DFT results

RPBE run on Ni diffusion along the Σ11 (113)[1-10] symmetric tilt grain boundary in fcc Rh (remark: the same calculation in r2SCAN missed its lab check) finished: Ni–V pair migration energy along [1-10] (Rh sites) = 0.87 eV, Ni–V pair migration energy along [33-2] (Rh sites) = 1.44 eV, migration activation energy Em of interstitial(cy) Ni parallel to [1-10] = 1.58 eV, migration activation energy Em of interstitial(cy) Ni parallel to [33-2] = 1.58 eV